[HSE06 ΔSCF] interface model of orthorhombic Hf0.5Zr0.5O2(100) on a-SiO2, O atom (bonded to 2 Hf at 2.06 to 2.15 Å and 1 Zr at 2.11 Å; 2.8 Å from the defect's centre; 2.0 Å into the orthorhombic Hf0.5Zr0.5O2 from the interface) at an O vacancy with added 2 F (charge +1; spin moment 1 μB; at the interface) in a stack (remark: atoms' shifts narrowly missed their lab check; one small model of the interface; the alloy is an ordered stand-in; the mean of any spin-split line): O 1s core-level binding energy shift, referenced to the mean line inside orthorhombic Hf0.5Zr0.5O2 without the defect = 0.19 eV
[LAK ΔSCF on r2SCAN geometries] amorphous In-Zn mixed oxide with a molar In-to-Zn ratio of 1:2, O atom (neighbours Zn at 2.02 Å (which has 4 O), Zn at 2.02 Å (4 O), Zn at 2.05 Å (4 O), In at 2.15 Å (5 O); 1.66 Å from the defect) at an O vacancy (charge +2; the missing O was bonded to 1 In and 3 Zn; nearest metals Zn at 1.8 Å, In at 2.5 Å, Zn at 2.5 Å, Zn at 2.6 Å and In at 3.3 Å) (remark: not checked against measurements; a learned potential made the glass; includes a lasting rearrangement of the glass; without the cell's charged background, about 0.2 eV higher per unit of positive charge): O 1s core-level binding energy shift relative to the O average in the defect-free film = 0.59 eV
[HSE06 ΔSCF] layer of (001)-oriented m-HfO2 with an amorphous SiO2 underlayer, O atom (bonded to 2 Si at 1.58 to 1.70 Å with an angle of 133°; 3.1 Å from the defect's centre; 2.8 Å into the amorphous SiO2 from the interface) at an O vacancy with added 2 F (charge -2; 0.2 Å into the amorphous SiO2 from the interface) in a stack (remark: atoms' shifts narrowly missed their lab check; one small model of the interface; atoms move off their sites; includes this model's interface dipole): O 1s XPS chemical shift from the mean line inside the monoclinic HfO2 layer of the defect-free stack = -0.73 eV
[HSE06 ΔSCF on r2SCAN geometries] amorphous In-Ga oxide (In:Ga = 1:2), O atom (neighbours Ga at 1.87 Å (which has 4 O), Ga at 1.89 Å (4 O), Ga at 1.93 Å (4 O); 1.67 Å from the defect) at an O vacancy (charge +2; the missing O was bonded to 1 In and 2 Ga; nearest metals Ga at 2.0 Å, Ga at 2.1 Å, In at 2.2 Å, Ga at 3.3 Å and Ga at 3.5 Å) (remark: not checked against measurements; a learned potential made the glass; without the cell's charged background, about 0.2 eV higher per unit of positive charge): O 1s core-level binding energy shift relative to the O average in the defect-free film = 1.14 eV
[HSE06 ΔSCF] GeO2 film on the Ge(001) substrate in model 2, O atom (bonded to 2 Ge at 1.75 to 1.76 Å with an angle of 121°; 2.1 Å from the defect's centre; 0.7 Å into the amorphous GeO2 from the interface) at a Ge dangling bond (backed by two O and one Ge) with added F (charge 0; 1.7 Å into the amorphous GeO2 from the interface) in a stack (remark: atoms' shifts narrowly missed their lab check; one small model of the interface): O 1s BE shift vs. the same atom without the defect = 0.17 eV
[LAK ΔSCF on r2SCAN geometries] MIM structure with a monoclinic HfO2(010) dielectric and TiN(001) electrodes, O atom (bonded to 3 Hf at 1.97 to 2.78 Å; 3.0 Å from the defect's centre; 4.5 Å into the monoclinic HfO2(010) from the electrode's outer plane) at interstitial O (4.1 Å into the monoclinic HfO2(010) from the electrode's outer plane) in a stack (remark: atoms' shifts narrowly missed their lab check; one small model of the interface; the stack has a lower, rebuilt form; includes a wider rearrangement of the stack; atoms move off their sites): O 1s BE shift vs. the same atom without the defect = -0.78 eV
[PBEsol ΔSCF on r2SCAN geometries] bixbyite yttrium oxide, vacancy-Ge pair (V_O–Ge_Y), charge +1, on the Y site with 6 O at 2.25 to 2.33 Å, atom: O with 1 Ge at 1.92 Å and 3 Y at 2.34 to 2.41 Å, 1.9 Å from the defect (remark: such values missed their lab check): O 1s binding energy shift with respect to the pristine bulk = 0.53 eV
[r2SCAN ΔSCF] amorphous Ga-Zn mixed oxide with a molar Ga-to-Zn ratio of 1:5, O atom (neighbours Ga at 1.84 Å (which has 4 O), Zn at 2.03 Å (4 O), Zn at 2.09 Å (4 O), Zn at 2.17 Å (3 O); 2.99 Å from the defect) at an O vacancy holding one H (charge +1; as H on metal; the missing O was bonded to 1 Ga and 2 Zn; nearest metals Zn at 1.7 Å, Zn at 1.8 Å, Ga at 2.9 Å, Zn at 3.0 Å and Zn at 3.5 Å) (remark: not checked against measurements; a learned potential made the glass; without the cell's charged background, about 0.2 eV higher per unit of positive charge): O 1s core-level binding energy shift relative to the O average in the defect-free film = -0.01 eV